DFT results

Within ωB97X-D3(BJ), gaseous Ge(dmae)2 (name: bis(2-dimethylaminoethoxo)germanium) is found to have a Hirshfeld atomic charge of Ge of 0.21 e and a Hirshfeld charge on each 2-dimethylaminoethoxo ligand of -0.11 e.